| formula | case | theory | remark | result |
|---|---|---|---|---|
| rutile TiO2 with 2 Y for Ti and 1 O vacancy in 8 formula units | lowest arrangement found, (101) film clamped to the lattice of MoO2, space group P1, the ideal rutile cell's axes, single domain at 0 K and fixed strain | DFT (LDA) | the same calculation in r2SCAN+rVV10 missed its lab check; undoped rutile TiO2 comes out much too soft | large-signal out-of-plane permittivity over ±1 MV/cm 35.8; electric-field-induced polarisation at 1 MV/cm along the stiffer of the two film-normal directions 3.07 μC/cm2; out-of-plane Wst at 1 MV/cm (stiffer field polarity) 1.52 J/cm³ |
| (111)-oriented SrTiO₃/SrSnO₃ perovskite superlattice | 1/1 cation-layer stacking, stress-free P21/c structure, apc ≤ bpc ≤ cpc, monodomain, fixed strain, T = 0 K | r2SCAN+rVV10 with PBEsol's Born charges and ε∞ | this method missed its lab check; omits the quantum motion that keeps real SrTiO3 non-polar | dielectric constant perpendicular to the layers from a finite difference between ±1 MV/cm 27.0; change in cross-plane polarization from 0 to 1 MV/cm 2.30 μC/cm2; energy storage density at 1 MV/cm perpendicular to the layers 1.15 J/cm³ |
| (Sc, F) co-doped anatase TiO₂ (1 Sc_Ti + 1 F_O in 16 f.u.) | lowest arrangement found, stress-free, space group Pmm2, the ideal anatase cell's axes a ≤ b, single domain at 0 K and fixed strain | DFT (LDA) | the same calculation in r2SCAN+rVV10 missed its lab check | effective dielectric constant along the b axis over a ±1 MV/cm field range 56.7; ΔPb from 0 to 1 MV/cm (E ∥ b) 4.93 μC/cm2; energy-storage density W at E = 1 MV/cm (E ∥ b) 2.44 J/cm³ |
| La-substituted rutile TiO₂ (8-f.u. supercell, 2 La_Ti, 1 oxygen vacancy) | most stable structure found, P1 symmetry, monodomain (101) film epitaxially constrained to SnO₂, axes referred to ideal rutile, evaluated at fixed strain and 0 K | r2SCAN+rVV10 with PBEsol's Born charges and ε∞ | this method missed its lab check; the rutile cell is probably only metastable; the rutile cell is partly reconstructed; for one orientation of the dopants; undoped rutile TiO2 comes out much too soft | large-signal out-of-plane permittivity over ±1 MV/cm 29.8; electric-field-induced polarisation at 1 MV/cm along the stiffer of the two film-normal directions 2.54 μC/cm2; out-of-plane Wst at 1 MV/cm (stiffer field polarity) 1.26 J/cm³ |
| anatase TiO₂:La,P (1 La and 1 P at Ti sites, 8-formula-unit cell) | most stable configuration found, cell and ions fully relaxed, P1 symmetry, ideal anatase axes (a ≤ b), single-domain response at fixed strain, T = 0 K | r2SCAN+rVV10 with PBEsol's Born charges and ε∞ | this method missed its lab check; the anatase cell is probably only metastable; the anatase cell is partly reconstructed | effective dielectric constant along the b axis over a ±1 MV/cm field range 28.5; electric-field-induced polarisation at 1 MV/cm along the stiffer of +b and −b 2.35 μC/cm2; energy-storage density W at E = 1 MV/cm (E ∥ b, stiffer polarity) 1.17 J/cm³; change in polarization on applying 1 MV/cm along the softer of the ±b directions 2.51 μC/cm2; stored energy density ∫E dP from 0 to 1 MV/cm along b, on the softer side of the P–E curve 1.26 J/cm³ |
| Mg-alloyed CaTiO₃ perovskite with 1 Mg on the Ca sublattice per 8 formula units | stress-free, space group Pm, pseudocubic axes a ≤ b ≤ c, single domain at 0 K and fixed strain | r2SCAN+rVV10 with PBEsol's Born charges and ε∞ | this method missed its lab check; the cell is polar, so this may be a frozen ferroelectric's response; r2SCAN+rVV10 overestimates undoped CaTiO3's permittivity | effective dielectric constant along the b axis over a ±1 MV/cm field range 155; ΔPb from 0 to 1 MV/cm (E ∥ b) 13.61 μC/cm2; energy-storage density W at E = 1 MV/cm (E ∥ b) 5.93 J/cm³ |
| Nd-doped, O-deficient anatase TiO₂ (2 Nd_Ti + 1 V_O in 12 f.u.) | most stable configuration found, cell and ions fully relaxed, P1 symmetry, ideal anatase axes (a ≤ b), single-domain response at fixed strain, T = 0 K | DFT-PBEsol | the same calculation in r2SCAN+rVV10 missed its lab check; the anatase cell is partly reconstructed | ΔD/(ε0 ΔE) along a between E = ±1 MV/cm 35.3; a-axis polarisation induced by a field of 1 MV/cm in the less polarisable sense 3.02 μC/cm2; stored energy density at 1 MV/cm along a (stiffer field polarity) 1.50 J/cm³; P_ind at 1 MV/cm along the more polarizable of +a and −a 3.05 μC/cm2; energy stored per unit volume at 1 MV/cm along a, in the more easily polarised sense 1.51 J/cm³ |
| perovskite phase of SrTiO₃ | (110) film at -3% biaxial strain, space group Imma, pseudocubic axes a ≤ b, single domain at 0 K and fixed strain | DFT (LDA) | the same calculation in r2SCAN+rVV10 missed its lab check; functionals disagree on whether it's polar; omits the quantum motion that keeps real SrTiO3 non-polar | large-signal out-of-plane permittivity over ±1 MV/cm 209; out-of-plane induced polarization at 1 MV/cm 18.46 μC/cm2; energy stored per unit volume at a through-thickness field of 1 MV/cm 6.32 J/cm³ |
| RP Sr₃Ti₂O₇ | (001) film at -3% biaxial strain, space group Ccce, the ideal Ruddlesden-Popper cell's axes a ≤ b, single domain at 0 K and fixed strain | DFT (LDA) | the same calculation in r2SCAN+rVV10 missed its lab check | large-signal out-of-plane permittivity over ±1 MV/cm 35.1; out-of-plane induced polarization at 1 MV/cm 3.02 μC/cm2; energy stored per unit volume at a through-thickness field of 1 MV/cm 1.52 J/cm³ |
| TiO₂:Ga (anatase, 3 Ga_Ti and 1 Ga_int in 12 formula units) | most stable configuration found, cell and ions fully relaxed, P1 symmetry, ideal anatase axes (a ≤ b), single-domain response at fixed strain, T = 0 K | r2SCAN+rVV10 with PBEsol's Born charges and ε∞ | this method missed its lab check | ΔD/(ε0 ΔE) along a between E = ±1 MV/cm 46.5; a-axis polarisation induced by a field of 1 MV/cm in the less polarisable sense 3.86 μC/cm2; stored energy density at 1 MV/cm along a (stiffer field polarity) 1.87 J/cm³; P_ind at 1 MV/cm along the more polarizable of +a and −a 4.20 μC/cm2; energy stored per unit volume at 1 MV/cm along a, in the more easily polarised sense 2.07 J/cm³ |
| perovskite phase of CaTiO₃ | single-domain (111) film, -2% epitaxial strain, P21/c phase, pseudocubic setting a ≤ b ≤ c, T = 0 K, fixed strain | DFT (LDA) | the same calculation in r2SCAN+rVV10 missed its lab check; r2SCAN+rVV10 overestimates undoped CaTiO3's permittivity | large-signal out-of-plane permittivity over ±1 MV/cm 121; out-of-plane induced polarization at 1 MV/cm 10.61 μC/cm2; energy stored per unit volume at a through-thickness field of 1 MV/cm 5.12 J/cm³ |
| rutile TiO2 with 1 Mg for Ti and 1 O vacancy in 8 formula units | lowest arrangement found, (001) film at 0% biaxial strain, space group Cm, the ideal rutile cell's axes a ≤ b, single domain at 0 K and fixed strain | r2SCAN+rVV10 with PBEsol's Born charges and ε∞ | this method missed its lab check; undoped rutile TiO2 comes out much too soft | large-signal out-of-plane permittivity over ±1 MV/cm 93.3; electric-field-induced polarisation at 1 MV/cm along the stiffer of the two film-normal directions 7.92 μC/cm2; out-of-plane Wst at 1 MV/cm (stiffer field polarity) 3.80 J/cm³ |
| superlattice of alternating rutile TiO₂ and SiO₂ layers in the (101) orientation | alternating 2 and 2 cation planes, relaxed to zero stress, space group P21/c, ideal rutile axes, single-domain response at constant strain and 0 K | DFT-PBEsol | the same calculation in r2SCAN+rVV10 missed its lab check; undoped rutile TiO2 comes out much too soft | dielectric constant perpendicular to the layers from a finite difference between ±1 MV/cm 24.0; change in cross-plane polarization from 0 to 1 MV/cm 2.03 μC/cm2; energy storage density at 1 MV/cm perpendicular to the layers 1.01 J/cm³ |
| rutile TiO₂ | (001)-oriented film under -1% biaxial strain, space group P42/mnm, axes of the ideal rutile cell with a ≤ b, single domain, 0 K, constant strain | DFT-PBEsol | the same calculation in r2SCAN+rVV10 missed its lab check; undoped rutile TiO2 comes out much too soft | large-signal out-of-plane permittivity over ±1 MV/cm 356; out-of-plane induced polarization at 1 MV/cm 31.39 μC/cm2; energy stored per unit volume at a through-thickness field of 1 MV/cm 11.77 J/cm³ |
| La-substituted rutile TiO₂ (8-f.u. supercell, 2 La_Ti, 1 oxygen vacancy) | lowest-energy ordering identified, epitaxial (110) film strained biaxially by +2%, P1, parent rutile axes with a ≤ b, single-domain state at T = 0 K, strain held fixed | DFT-PBEsol | the same calculation in r2SCAN+rVV10 missed its lab check; the rutile cell is partly reconstructed; for one orientation of the dopants; undoped rutile TiO2 comes out much too soft | large-signal out-of-plane permittivity over ±1 MV/cm 14.0; out-of-plane induced polarization at 1 MV/cm 1.15 μC/cm2; energy stored per unit volume at a through-thickness field of 1 MV/cm 0.57 J/cm³ |
| perovskite phase of CaTiO₃ | (001) film clamped to the lattice of SrVO3, space group P21/m, pseudocubic axes a ≤ b, single domain at 0 K and fixed strain | DFT-PBEsol | the same calculation in r2SCAN+rVV10 missed its lab check; its symmetry isn't settled; r2SCAN+rVV10 overestimates undoped CaTiO3's permittivity | large-signal out-of-plane permittivity over ±1 MV/cm 198; out-of-plane induced polarization at 1 MV/cm 17.41 μC/cm2; energy stored per unit volume at a through-thickness field of 1 MV/cm 5.49 J/cm³ |
| (100) TiO₂/GeO₂ SL (anatase) | 1 and 1 cation planes in turn, stress-free, space group P21/m, the ideal anatase cell's axes, single domain at 0 K and fixed strain | DFT (LDA) | the same calculation in r2SCAN+rVV10 missed its lab check | dielectric constant perpendicular to the layers from a finite difference between ±1 MV/cm 18.4; change in cross-plane polarization from 0 to 1 MV/cm 1.54 μC/cm2; energy storage density at 1 MV/cm perpendicular to the layers 0.77 J/cm³ |
| anatase TiO2 with 2 Al for Ti and 1 O vacancy in 12 formula units | lowest arrangement found, stress-free, space group C2/m, the ideal anatase cell's axes a ≤ b, single domain at 0 K and fixed strain | DFT-PBEsol | the same calculation in r2SCAN+rVV10 missed its lab check | effective dielectric constant along the b axis over a ±1 MV/cm field range 43.7; ΔPb from 0 to 1 MV/cm (E ∥ b) 3.78 μC/cm2; energy-storage density W at E = 1 MV/cm (E ∥ b) 1.89 J/cm³ |
| Al-substituted rutile TiO₂ (8-f.u. supercell, 2 Al_Ti, 1 oxygen vacancy) | MoO₂-clamped (110) epitaxial film, most stable arrangement identified, space group P1, ideal rutile axis convention with a ≤ b, fixed-strain monodomain values at 0 K | DFT-PBEsol | the same calculation in r2SCAN+rVV10 missed its lab check; the field probably drives it into or near another form; the cell is polar, so this may be a frozen ferroelectric's response; undoped rutile TiO2 comes out much too soft | large-signal out-of-plane permittivity over ±1 MV/cm 100; electric-field-induced polarisation at 1 MV/cm along the stiffer of the two film-normal directions 4.18 μC/cm2; out-of-plane Wst at 1 MV/cm (stiffer field polarity) 1.90 J/cm³ |
| perovskite RbTaO3 | stress-free, space group Amm2, pseudocubic axes a ≤ b ≤ c, single domain at 0 K and fixed strain | DFT-PBEsol | the same calculation in r2SCAN+rVV10 missed its lab check; functionals disagree on whether it's polar; the cell is polar, so this may be a frozen ferroelectric's response; its symmetry isn't settled; one mode may be slightly unstable; the soft mode is very sensitive to the pseudopotentials | ΔD/(ε0 ΔE) along a between E = ±1 MV/cm 178; field-induced polarization along a at 1 MV/cm 15.70 μC/cm2; stored energy density at 1 MV/cm along a 4.07 J/cm³ |
| perovskite-phase SrHfO₃ with 1 gallium substituted for hafnium and 1 hydrogen interstitial for every 8 formula units | minimum-energy configuration among those sampled, fully optimized, P1 symmetry, a ≤ b ≤ c in pseudocubic notation, monodomain, clamped-cell response at 0 K | DFT (LDA) | not checked against measurements | large-signal permittivity along c over ±1 MV/cm 29.6; induced polarization along c at 1 MV/cm 2.53 μC/cm2; energy storage density at 1 MV/cm along c 1.26 J/cm³ |
| Zr-alloyed CaTiO₃ perovskite with 1 Zr on the Ti sublattice per 8 formula units | stress-free, space group P1, pseudocubic axes a ≤ b ≤ c, single domain at 0 K and fixed strain | DFT-PBEsol | the same calculation in r2SCAN+rVV10 missed its lab check; seems to include a switch that may be irreversible; the cell is polar, so this may be a frozen ferroelectric's response; r2SCAN+rVV10 overestimates undoped CaTiO3's permittivity | ΔD/(ε0 ΔE) along a between E = ±1 MV/cm 180; a-axis polarisation induced by a field of 1 MV/cm in the less polarisable sense 15.27 μC/cm2; stored energy density at 1 MV/cm along a (stiffer field polarity) 5.68 J/cm³; P_ind at 1 MV/cm along the more polarizable of +a and −a 16.40 μC/cm2; energy stored per unit volume at 1 MV/cm along a, in the more easily polarised sense 5.82 J/cm³ |
| perovskite SrTiO3 with 1 Zr for Ti in 8 formula units | stress-free, space group R3, pseudocubic axes a ≤ b ≤ c, single domain at 0 K and fixed strain | r2SCAN+rVV10 with PBEsol's Born charges and ε∞ | this method missed its lab check; seems to include a switch that may be irreversible; the cell is polar, so this may be a frozen ferroelectric's response; omits the quantum motion that keeps real SrTiO3 non-polar | large-signal permittivity along c over ±1 MV/cm 233; polarization change ΔP from 0 to 1 MV/cm along the stiffer of the ±c directions 6.37 μC/cm2; dielectric energy density at 1 MV/cm along the stiffer of the ±c directions 2.88 J/cm³; field-induced polarisation along c at 1 MV/cm, softer sense 34.77 μC/cm2; volumetric energy density stored on charging to 1 MV/cm along c with the softer bias polarity 3.77 J/cm³ |
| rutile TiO₂ with 1 Ti replaced by B and 1 O by F in a supercell of 8 formula units | stress-free P1 phase, most stable arrangement tested, ideal rutile frame with a ≤ b, single-domain state at fixed strain and 0 K | r2SCAN+rVV10 with PBEsol's Born charges and ε∞ | this method missed its lab check; the cell is polar, so this may be a frozen ferroelectric's response; undoped rutile TiO2 comes out much too soft | effective dielectric constant along the b axis over a ±1 MV/cm field range 79.4; electric-field-induced polarisation at 1 MV/cm along the stiffer of +b and −b 6.77 μC/cm2; energy-storage density W at E = 1 MV/cm (E ∥ b, stiffer polarity) 3.33 J/cm³; change in polarization on applying 1 MV/cm along the softer of the ±b directions 7.10 μC/cm2; stored energy density ∫E dP from 0 to 1 MV/cm along b, on the softer side of the P–E curve 3.54 J/cm³ |